DFT results

formula	symmetry	system	theory	remark	result
TaVCrC2 (tantalum vanadium chromium carbide)	R3m	-	WC	doubtful: it includes the strain energy of another functional's geometry	energy of formation -0.43 eV/atom
LaPtBi intermetallic	P63mc	(11-20) face, 9.4 Å film	r²SCAN	-	computed band gap 0.44 eV
Ca2Zn3Al intermetallic	P63/mmc	-	HSEsol	-	volume 19.9 Å³/atom
As5 Ga2 In4 Sb1	P1	-	GGA-PBEsol	-	computed gap between filled and empty levels 0.000 eV
SrWO4	C2/c	-	AM05	-	computed widest gap near the Fermi level 4.410 eV; computed gap between filled and empty levels 4.410 eV
Ir2PdSi2	P4/mbm	(100) surface, 7.0 Å film	BLYP	-	work function 4.37 eV
Sr2CaAu	Pnma	-	GGA-PBEsol	-	lowest optical phonon at the zone centre (negative if imaginary) 25.07 cm⁻¹
PdAgF4 (palladium silver fluoride)	-	(100) slab, about 11 Å thick ({110} on the underlying tetragonal axes)	r²SCAN	-	density of states within about 0.2 eV of the Fermi level 0.263 states/eV per atom